Calculated properties

When Ru(acetylacetonato)3 on (0001)-oriented Ru with predeposited Al at an areal density of 13.2 atoms/nm² (1.59 nm² cell, acac: acetylacetonate) is calculated with optB88-vdW//rev-vdW-DF2 (remark: the same calculation in rev-vdW-DF2 missed its lab check on clean surfaces; the surface itself rearranges; the search may have missed a lower arrangement of the layer), the ΔE_ads (negative for stable adsorption) is -2.89 eV and the change in adsorption energy relative to the clean surface (positive = weaker binding) is 0.19 eV. When MeOH adsorbed on Pt(111), with a quarter layer of O in fcc hollows (2×2) (coverage 0.94 per nm², intact) is calculated with vdW-DF2 (remark: not checked against measurements), the binding energy to the surface (negative if bound) is -0.52 eV. We ran optB88-vdW//rev-vdW-DF2 on N2 adsorbed on Mo(321) precovered with 12.6 NH per nm² (1.11 nm² cell) (remark: the same calculation in rev-vdW-DF2 missed its lab check on clean surfaces) and found that its ΔE_ads (negative for stable adsorption) is -0.71 eV and its change in adsorption energy relative to the clean surface (positive = weaker binding) is 1.08 eV. We ran RPBE-D3//r2SCAN+rVV10 on Pt(MeCp)Me3 adsorbed on Si(111), with one CH3 on each top Si atom (coverage 0.87 per nm², intact) (remark: not checked against measurements) and found that its binding energy to the surface (negative if bound) is -0.45 eV. When Al(N(CH3)2)3 adsorbed on Al-terminated RuAl(100) precovered with 14.9 Al per nm² (cell cross-section 1.61 nm^2) is calculated with rev-vdW-DF2 (remark: this method missed its lab check on clean surfaces; the surface itself rearranges; the layer is metastable), the ΔE_ads (negative for stable adsorption) is -2.36 eV and the change in adsorption energy relative to the clean surface (positive = weaker binding) is 0.60 eV. We ran r2SCAN+rVV10//rev-vdW-DF2 on Zn(C2H5)2/Ir(111) precovered with hfac at a density of 1.9 nm⁻² (1.61 nm² cell, hfac: hexafluoroacetylacetonate) (remark: the same calculation in rev-vdW-DF2 missed its lab check on clean surfaces) and found that its ΔE_ads (negative for stable adsorption) is -2.59 eV. When atomic I adsorbed on Ni/Si-terminated NiSi(111) precovered with 7.8 Ni per nm² (1.16 nm² cell) is calculated with rev-vdW-DF2 (remark: this method missed its lab check on clean surfaces), the ΔE_ads (negative for stable adsorption) is -3.32 eV and the change in adsorption energy relative to the clean surface (positive = weaker binding) is -0.52 eV. We ran RPBE-D3//r2SCAN+rVV10 on SiH2I2 adsorbed on Si0.5Ge0.5(100) terminated by OH at every dimer Si and H at every dimer Ge, on alternating sides of the row (molecularly adsorbed at 0.82 per nm²) (remark: not checked against measurements; one random arrangement of the alloy; at best metastable, as a reacted form is lower in r2SCAN+rVV10) and found that its binding energy to the surface (negative if bound) is -0.52 eV.